When Sr₅N₂Se₂ (C2/m, No. 12) (+3% biaxial (001) strain at constant perpendicular cell length) is calculated with DFT (PBEsol), the mean electron mass is 0.21 m_e.